CCHCH(O)CHCHC adsorbed on Ru(10-15)
functional: rev-vdW-DF2
net Bader charge on the adsorbate: -1.65 e
work function change on adsorption (one adsorbate per 1.35 nm²): -0.19 eV
highest harmonic wavenumber of the adsorbate: 2989 cm-1

Ti(OiPr)4 adsorbed on hydroxylated monoclinic HfO2(-111), with 2.3 terminal OH, 2.3 bridging OH and 2.3 H2O per nm², adsorbed without dissociation, 0.57/nm²
functional: r²SCAN+rVV10
remark: a bond of the surface opens
net Bader charge on the adsorbate: -0.03 e
vacuum level shift on adsorption: -0.52 eV

RuO4 molecule adsorbed on an amorphous Si2N2O surface bearing 1.7 NH2, 3.4 OH and 3.4 NH per square nanometer, adsorbed without dissociation, 0.85/nm²
functional: r²SCAN+rVV10
remark: the gap nearly closes, so it's sensitive to the cell and method; one small patch, and a learned potential made the glass; the surface is metastable, as it has a lower form; at best metastable, as a reacted form is lower in r2SCAN+rVV10
net Bader charge on the adsorbate: -0.08 e
vacuum level shift on adsorption: 0.20 eV

XeF2 on CH3-passivated amorphous SiO2 with 4.1 Si-bound CH3 groups per square nanometre, adsorbed without dissociation, 0.69/nm²
functional: r²SCAN+rVV10
remark: one small patch, and a learned potential made the glass; at best metastable, as a reacted form is lower in r2SCAN+rVV10
net Bader charge on the adsorbate: -0.02 e
vacuum level shift on adsorption: 0.08 eV